DFT results

We ran r²SCAN on the (110) surface of MgNbZn2 (space group P4/mmm) (8.3 Å film) and found that its E_vac − E_F is 3.98 eV.